Task: estimate the Boltzmann equation in PET-MAD, on a structure that the potential relaxed and DFT didn't result for ordered Mg1.5Zn1.5As2 (I2_13, no. 199) (temperature: 300).
Answer: κC/(κP + κC) at room temperature (phonon BTE, ML potential) 18.47 %, MLIP-BTE ratio of four-phonon to total scattering for heat-conducting modes at room temperature 5.3 %, phonon MFP at 50% of cumulative κL at room temperature from the Boltzmann transport equation with an MLIP 50.9 nm, a-axis lattice thermal conductivity at room temperature (BTE, machine-learned potential) 2.00 W m⁻¹ K⁻¹, lattice thermal conductivity along the b axis at room temperature from the Boltzmann transport equation with a machine-learning potential 2.00 W m⁻¹ K⁻¹ and c-axis κ_lat at room temperature from Boltzmann transport with a machine-learned force field 2.00 W m⁻¹ K⁻¹

Task: estimate the r²SCAN result for Fe2Co (I4/mmm, no. 139).
Answer: formation energy per atom -0.17 eV atom⁻¹

Task: estimate the r2SCAN+rVV10 result for Na2LuO2 (P-3m1, no. 164).
Answer: D_calc 5.04 g cm⁻³, E_hull (compound itself excluded from the hull) 44 meV per atom, atomisation energy per atom 4.96 eV atom⁻¹ and density of states at the Fermi energy 0.08 per eV per atom

Q: What does r²SCAN give for Ti2Rh6B (Fm-3m)?
A: The shear modulus is 121 GPa and the modulus of elasticity is 313 GPa.

Task: estimate the r2SCAN+U result for RaBa2Cu2O5 (Cmcm).
Answer: shear modulus 37 GPa and modulus of elasticity 98 GPa

Q: What does r²SCAN give for Sc3AlB (Pm-3m, no. 221) (spin-orbit: if heavy)?
A: The logarithmic average phonon frequency ω_log in r2SCAN, including any spin-orbit correction is 22.1 meV, the r2SCAN London penetration depth λL in the clean limit, including any SOC correction is 96 nm, the clean-limit coherence length (r2SCAN, with any SOC correction) is 23 nm, the superconducting gap variation across the Fermi surface (r2SCAN, SOC-corrected where applicable) is 46 % and the λ × mean-squared phonon energy from r2SCAN (SOC correction included, if any) is 710 meV².

Task: estimate the r2SCAN+rVV10 result for CsLiMg3Bi2Se (Aem2).
Answer: shear modulus 10 GPa and modulus of elasticity 25 GPa

Task: estimate the r²SCAN result for the (112) surface of TbReCo (Cmcm, no. 63).
Answer: work function 3.19 eV

Q: What does r2SCAN+rVV10 give for MgZn2As2 (I4_1/acd, no. 142)?
A: The formation energy per atom is -0.39 eV atom⁻¹.

Q: What does G0W0@r2SCAN give for TaAu3 (I4/mmm, no. 139)?
A: The G0W0 quasiparticle lifetime of electrons 2 eV above the Fermi level is 4.1 fs, the inelastic mean free path (IMFP) of 2 eV electrons from G₀W₀ is 2.2 nm, the inelastic mean free path (IMFP) of 5 eV electrons from G₀W₀ is 1.2 nm, the τh at 2 eV (G₀W₀) is 7.5 fs and the hole λ_inel (2 eV, G₀W₀) is 5.4 nm.

Task: estimate the r²SCAN result for Gd2MnN2 (I4/mmm, no. 139).
Answer: net magnetic moment μ 2.19 μB per atom

Q: What does a model fitted to full electron-phonon transport (PBEsol, on bands fitted to HSE06's) give for Ge3Ir2S3 (R-3, no. 148) (carriers: holes)?
A: The optimised power factor S²σ for hole doping (directional mean, model calibrated on full matrix elements) is 16 μW/(cm K²).

Q: What does r2SCAN+rVV10 give for MoOS (R3m, no. 160)?
A: The D_calc is 5.63 g cm⁻³, the E_hull (compound itself excluded from the hull) is 135 meV per atom and the atomisation energy per atom is 5.41 eV atom⁻¹.

Task: estimate the r²SCAN result for LiLuF4 (P-42c).
Answer: net magnetic moment μ 0.00 μB per atom

Task: estimate the ensemble Monte Carlo (on r2SCAN's valleys corrected by HSE06) result for AgGa2AsS2 (P-4m2, no. 115) (bands: hse06, direction: fastest, kelvin: 300, field: 100, length: 50).
Answer: average electron velocity over the first 50 nm at 100 kV/cm 3.46 10⁷ cm/s and Monte Carlo electron mobility along the field 1400 cm2/V·s

Q: What does r2SCAN+U give for Sr9Ni7O21 (R-3c, no. 167)?
A: The calculated bandgap energy is 1.55 eV.

Q: What does r2SCAN+U give for MgFeV2O7 (Cc, no. 9)?
A: The max. atomic moment is 3.34 μ_B, the saturation magnetization is 0.00 T and the E(lowest non-FM order) − E(FM) is -2 meV per magnetic atom.

Q: What does r²SCAN give for RbMn4O8 (P2/m, no. 10)?
A: The average volume per atom is 10.9 Å3/atom.

Task: estimate the PBEsol with ACBN0's U's result for BaPd3Ti4O12 (I23, no. 197).
Answer: average ACBN0 Hubbard U on the p orbitals of the most electronegative anion 6.5 eV

Q: What does HSE06 with independent particles, at long wavelengths give for Fe2CoAs2P4 (P-1, no. 2) (wavelength: 248)?
A: The long-wavelength birefringence in the independent-particle approximation with HSE06 bands is 0.025.

Task: estimate the Meep, on r2SCAN+U with the gap of HSE06 result for Pb2MgMoO6 (Fm-3m, no. 225).
Answer: polarization extinction ratio (PER) of the wire grid at 248 nm 24.0 dB and WGP transmission T (λ = 248 nm) 44 %

Task: estimate the HSE result for stannic sulfide (Fd-3m, no. 227).
Answer: calculated Eg (direct) 2.20 eV
As measured, SnS2 (CdI2 type, P-3m1) has a smallest direct gap of 2.88 eV (single crystal, forbidden direct transitions, optical absorption).

Task: estimate the r2SCAN+U result for tristrontium uranate (P2_1/c, no. 14).
Answer: B0 102 GPa

Q: What does r²SCAN give for the (001) surface of NiCu2Al6 (I4/mmm) (no spin)?
A: The specific surface energy is 1.60 J m⁻².

Task: estimate the revTPSS result for V3Mo2Tc3 (Pmmm, no. 47).
Answer: D_calc 9.48 g cm⁻³ and density of states at the Fermi energy 0.43 per eV per atom

Q: What does HSE give for Ag2AuRhS4 (Pbam, no. 55)?
A: The calculated Eg (direct) is 1.74 eV, the D_calc is 6.73 g cm⁻³ and the E_hull (compound itself excluded from the hull) is 39 meV per atom.

Task: estimate the r²SCAN result for the (001) surface of zinc aluminum telluride (I-42m, no. 121) (remark: may be polar).
Answer: specific surface energy 0.55 J m⁻²

Task: estimate the HSE result for disodium dimolybdate (C2/m, no. 12).
Answer: static dielectric constant κ 6.3
When Na2Mo2O7 (Cmce) is measured, the static permittivity is 12.9 (ceramic, microwave, 8.415 GHz).

Q: What does r2SCANh give for ordered In0.4Al0.6As (I-4m2, no. 119)?
A: The calculated Eg (direct) is 1.89 eV and the D_calc is 4.59 g cm⁻³.

Q: What does r²SCAN give for Nb2CN (P6_3/mmc, no. 194)?
A: The B0 is 305 GPa.

Task: estimate the r²SCAN result for LiAl2PS2 (Cmc2_1, no. 36).
Answer: calculated Eg (direct) 3.13 eV

Q: What does r²SCAN give for the (101) surface of YTaPt2Sn2 (I-42d, no. 122)?
A: The specific surface energy is 1.80 J m⁻².